DFT results

At the HSE12s level, AgAl5 [C2/m] (lattice parameters set to NiAl5 values) shows a calculated energy gap of 0.00 eV.
According to r2SCAN+D3(BJ), Sb2S2Te [R-3m] ((0001)-plane biaxial strain: +0.75%) has a calculated energy gap of 0.83 eV.